Simulation summary

According to GGA-PBEsol, Ca2PtAu (Amm2) (remark: without LO-TO splitting) has a highest phonon wavenumber at q = 0 (without LO–TO splitting) of 206 cm-1. At the LDA level, 1T-ZrTe$_2$ (No. 164) (remark: without LO-TO splitting) shows a highest phonon wavenumber at q = 0 (without LO–TO splitting) of 223 cm-1. At the SevenNet-l3i5+D3(BJ) (machine-learned potential) level, K1 Rb1 Se4 Sr1 Zn2 (No. 8) (remark: without LO-TO splitting) shows a highest phonon wavenumber at q = 0 (without LO–TO splitting) of 230 cm-1. According to LDA, S4 Te3 Y4 (No. 12) (remark: without LO-TO splitting) has a highest phonon wavenumber at q = 0 (without LO–TO splitting) of 336 cm-1.